{"formula": "In-Ga-Zn oxide (amorphous, 1:1:2 metal atomic ratio)", "case": "In atom (neighbours O at 2.11, 2.14, 2.21, 2.24, 2.31 and 2.40 Å; nearest metal Zn at 2.90 Å; 3.91 Å from the defect) at an O vacancy (charge +1; the missing O was bonded to 2 In and 2 Zn; nearest metals Zn at 2.0 Å, In at 2.1 Å, In at 2.3 Å, Zn at 2.4 Å and In at 3.2 Å)", "xc": "LAK on r2SCAN geometries", "remark": "a learned potential made the glass; this form is never the stable one in HSE06", "s-projected atomic spin population (PAW sphere) [electrons]": 0.003, "p-projected spin density integrated over the atomic PAW sphere [electrons]": 0.000, "d-projected spin population within the atomic PAW sphere [electrons]": 0.000}
{"formula": "product complex of the gas-phase reaction Si(CH3)3(NHSi(CH3)3) + Si(OH)(OSiH3)3 → Si(CH3)3(OSi(OSiH3)3) + Si(CH3)3(NH2)", "case": "singlet; second reactant: a molecular model of a lone silanol; surface modeled: silica", "xc": "r2SCAN-D4//ωB97X-D3(BJ)", "remark": "not checked against measurements", "enthalpy minus the summed enthalpies of the isolated reactants, all at 298 K [kJ/mol]": -90.4}
{"formula": "additional Sr atom in carbon-doped oxide (SiCOH) with one methyl per Si atom", "case": "for q = +2, averaged over cells with only the lowest-energy site of each counted", "xc": "DFT (r2SCAN)", "remark": "the glass is a bond-switching model", "Bader charge of Sr [e]": 1.70, "N↑ − N↓ [μ_B]": 0}
{"formula": "pristine NiO(100) surface", "case": "reaction Ni* + H(Me2amd)(g) → Ni(Me2amd)* + H* (on O) (Me2amd = N,N'-dimethylacetamidinate) at a top Ni atom (originally bonded to 5 O), lateral cell area of 1.38 nm²", "xc": "ωB97M-V//r2SCAN+rVV10", "remark": "not checked against measurements", "ΔE_rxn for the ligand-uptake step [eV]": -1.22}
{"formula": "tetragonal (P42/nmc) Hf0.5Zr0.5O2 with Ce on 18.8% of the cation sites", "case": "stress-free, one quasi-random Hf13Zr13Ce6O64 cell", "xc": "r2SCAN+rVV10", "remark": "the tetragonal cell is distorted, and is tetragonal only on average", "average Born effective charge of Ce [e]": 5.40, "average Born effective charge of Hf [e]": 5.36, "average Born effective charge of Zr [e]": 5.48, "average Born effective charge of O [e]": -2.71}
{"formula": "o-HfO2 (Pca2₁, polar)", "case": "(101) layer biaxially strained by +1%", "xc": "r2SCAN+rVV10", "average Bader charge per Hf atom [e]": 2.74, "average Bader charge per O atom [e]": -1.37}
{"formula": "Sr and Sn co-doped wurtzite AlN (8.33% and 8.33% of cation sites, respectively)", "case": "unstressed single-domain crystal, disorder represented by a single Al40Sr4Sn4N48 quasirandom cell", "xc": "DFT (PBEsol)", "remark": "the same calculation in r2SCAN+rVV10 missed its lab check", "piezoelectric coefficient d33 [pm/V]": 6.9, "piezoelectric coefficient d31 [pm/V]": -3.0, "piezoelectric coefficient d15 [pm/V]": -4.9, "d33,f (clamped film, along c) [pm/V]": 4.75}
{"formula": "RhSn4", "sg": "I4_1/acd", "case": "r2SCAN-optimized geometry", "xc": "hybrid DFT (HSE06)", "average Fermi velocity [×10⁵ m/s]": 7.88}
{"formula": "Ga-Zn-O in the amorphous phase (Ga:Zn at. ratio 1:1)", "case": "Zn atom (neighbours O at 1.91, 1.96 and 1.97 Å; nearest metal Zn at 2.85 Å; 2.38 Å from the defect) at an O vacancy holding one H (charge 0; as H on metal; the missing O was bonded to 1 Ga and 3 Zn; nearest metals Ga at 1.9 Å, Zn at 2.4 Å, Zn at 2.6 Å, Ga at 2.8 Å and Zn at 2.9 Å)", "xc": "HSE06 on r2SCAN geometries", "remark": "a learned potential made the glass; this form is never the stable one in HSE06", "s-projected atomic spin population (PAW sphere) [electrons]": 0.034, "p-projected spin density integrated over the atomic PAW sphere [electrons]": 0.040, "d-projected spin population within the atomic PAW sphere [electrons]": 0.008}
{"formula": "bare Ir(111) surface", "case": "Cl atom (in BCl2; bonded to B) of the adsorbed product of the step BCl3 → BCl2* + Cl*, adsorbed at a surface density of 0.98 × 10¹⁴ per cm²", "xc": "r2SCAN ΔSCF on r2SCAN+rVV10 geometries", "remark": "not checked against measurements; the product may have lower forms", "Cl 2p3/2 core-level shift (CLS) from Cl bound to B in gas-phase BCl3 after conversion to the vacuum scale by adding the adsorbate-free surface's work function [eV]": -2.98, "initial-state Cl 2p3/2 chemical shift referenced to B-bonded Cl in the free BCl3 molecule, after adding the surface's pre-adsorption work function [eV]": -0.20, "Cl 2p3/2 core-level shift minus its initial-state part, both relative to Cl bonded to B in gas-phase BCl3 and with the adsorbate-free surface work function added [eV]": -2.78}
{"formula": "CH2NCH(ads) on nitrogen-terminated ε-TaN(10-11)", "xc": "RPBE//rev-vdW-DF2", "remark": "the same calculation in rev-vdW-DF2 missed its lab check", "E_form (ref. CH4(g), NH3(g), H2(g)) [eV]": 1.82}
{"formula": "gaseous CuH(acac)", "case": "name: (acetylacetonato)hydridocopper", "xc": "PBE0-D3(BJ)//ωB97X-D3(BJ)", "remark": "not checked against measurements", "vertical ionization potential [eV]": 8.77, "ionization energy (adiabatic, cation rearranged) [eV]": 6.47}
{"formula": "yttrium-doped Hf0.5Zr0.5O2, monoclinic P21/c polymorph, 6.25% cation-site substitution, 1.56% of O sites vacant as compensation", "case": "in-plane lattice fixed to the polar phase's (111) plane at 0% biaxial strain, most stable orientation of this phase, one Hf15Zr15Y2O63 special quasirandom structure", "xc": "HSE06 on r2SCAN+rVV10 geometries", "remark": "not checked against measurements; the monoclinic phase is strongly distorted", "highest occupied electronic level measured from that of the polar Pca2_1 film, with energies lined up at the anions [eV]": -0.08, "conduction band minimum relative to that of the polar Pca21 film (aligned at the anions) [eV]": 0.44}
{"formula": "isolated system of one neutral gallium atom and one neutral bromine atom", "case": "lowest electronic state obtained, classical binary collision, repulsive part of the potential only, energy in the centre-of-mass frame", "xc": "scalar-relativistic r2SCAN", "remark": "not checked against measurements", "MTCS at 100 eV [Å²]": 3.92, "MTCS at 300 eV [Å²]": 2.43, "MTCS at 1000 eV [Å²]": 1.37, "MTCS at 3000 eV [Å²]": 0.708}
{"formula": "HCOOH(ads) on bare monoclinic-phase WO3(001)", "case": "adsorbed as the whole molecule, 0.92 per square nanometre", "xc": "r2SCAN+rVV10", "surface deformation energy [eV]": 0.30, "adsorbate distortion energy [eV]": 0.10, "interaction energy of the deformed adsorbate and surface [eV]": -1.68, "dispersion component of the adsorption energy from the nonlocal correlation functional [eV]": -0.25, "change in vibrational zero-point energy (ZPE) due to adsorption [eV]": 0.06, "top harmonic vibrational wavenumber of the adsorbate [cm^-1]": 3136}
{"formula": "gaseous Ir(hfac)(CO)2", "case": "name: dicarbonyl(hexafluoroacetylacetonato)iridium", "xc": "ωB97M-V//ωB97X-D3(BJ)", "cation energy change on optimisation from the neutral molecule's geometry [eV]": -0.25, "negative-ion energy change on relaxing from the neutral's geometry [eV]": -0.36}
{"formula": "In-Ga-Zn oxide (amorphous, 3:1:1 metal atomic ratio)", "case": "H atom (of a hydroxyl; nearest O at 0.983 and 1.73 Å; its O has In at 2.07 Å (which has 5 O), In at 2.26 Å (7 O)) at interstitial H (charge -1; as a hydroxyl; nearest metals In at 2.4 Å, In at 2.5 Å, In at 2.9 Å, Ga at 2.9 Å and Ga at 3.3 Å)", "xc": "HSE06 on r2SCAN geometries", "remark": "such values missed their lab check, which had only other elements; a learned potential made the glass; metals trap two of the electrons, and in HSE06 such forms are almost never as stable as charge +1", "nuclear quadrupole coupling constant C_Q of ²H [MHz]": 0.242, "asymmetry ηQ of the quadrupole coupling tensor": 0.11}
{"formula": "pristine NiAl(110)", "case": "surface Ni atom (bonded to 6 Al and 4 Ni, and to S of the adsorbate; 0.1 Å above the adsorbate-free surface's top heavy atom) beside intact adsorbed MeSH, adsorbed at a surface density of 1.08 × 10¹⁴ per cm²", "xc": "r2SCAN ΔSCF on r2SCAN+rVV10 geometries", "remark": "its lab check passed, but had no case like this", "binding energy Eb of the nickel 2p3/2 level with respect to the Fermi energy after calibration to one experimental line [eV]": 852.81, "ΔBE(Ni 2p3/2) vs. the substrate peak [eV]": -0.06, "Ni 2p3/2 XPS shift due to initial-state effects, measured from the substrate's own peak [eV]": 0.07, "final-state (screening) contribution to the Ni 2p3/2 binding energy shift from the substrate line [eV]": -0.13}
{"formula": "cubic diamond (C)", "case": "W_i, 1 × 10²⁰ neutral defects per cubic centimeter", "xc": "r2SCAN + T-matrix and Boltzmann transport", "remark": "this method missed its lab check", "lattice thermal conductivity κL at 200 K [W/(m·K)]": 414, "lattice thermal conductivity κL at 400 K [W/(m·K)]": 329, "lattice thermal conductivity κL at 600 K [W/(m·K)]": 312}
{"formula": "clean TiN(100)", "case": "ordered monolayer of the phosphonic acid C6H7O3P (R-PO(OH)2 → RPO3* + H2, R = phenyl), 4.48 molecules/nm², 2 per cell", "xc": "r2SCAN+rVV10 on rev-vdW-DF2 geometries", "remark": "this kind of calculation missed its lab check; such changes were mostly too negative", "work function change upon coating [eV]": 0.69}
{"formula": "the reaction NHNH* → NHN* + H* on Hf/N-terminated HfN(100)", "xc": "harmonic transition-state theory on RPBE//rev-vdW-DF2", "remark": "the program warned about an electronic state", "base-10 logarithm of the forward reaction rate constant in s⁻¹ at 200 °C": 0.4, "base-10 logarithm of the forward reaction rate constant in s⁻¹ at 300 °C": 2.6, "base-10 logarithm of the forward reaction rate constant in s⁻¹ at 400 °C": 4.1, "base-10 logarithm of the per-site reverse rate constant in s⁻¹ at 300 °C and unit coverages": 3.7, "log10 of the probability of reaction per surface impingement from the gas at 300 °C": 0.0}
{"formula": "Br atom transfer from adsorbed SiBr3 to the Si-terminated (112) surface of tetragonal WSi2, leaving SiBr2*", "xc": "rev-vdW-DF2", "remark": "this method missed its lab check; the saddle has no imaginary mode on a rigid slab; the saddle is mainly another motion than the bond's breaking", "activation energy (Ea) relative to the adsorbed reactant state [eV]": 0.10}
{"formula": "Ge(100)-(2×1) with every dimer capped by one OH and one H, the OH groups aligned on one side of the row", "case": "surface O atom (bonded to Ge, and to Si of the adsorbate; level with the adsorbate-free surface's top heavy atom) beside the adsorbed product of the step O-H* + SiMe3(NMe2) → O-SiMe3* + HNMe2, adsorbed at a surface density of 0.78 × 10¹⁴ per cm²", "xc": "r2SCAN+rVV10", "remark": "the product may have lower forms", "d(O–Ge) [Å]": 1.79, "length of the O-Si bond to the adsorbed species [Å]": 1.66}
{"formula": "clean (11-20) surface of GaN", "case": "neutral Mg atom on Ga's site, 1.14 nm² slab cell", "xc": "r2SCAN+rVV10", "remark": "this method missed its lab check; may include the trapping of the dopant's carrier", "segregation energy from the fifth atomic layer to the top atomic layer (negative if favourable) [eV]": -0.75, "segregation energy from the fifth atomic layer to the second atomic layer (negative if favourable) [eV]": -0.13, "segregation energy from the fifth to the third atomic layer (negative if favorable) [eV]": -0.12, "segregation energy from the fifth atomic layer to the fourth atomic layer (negative if favourable) [eV]": 0.02}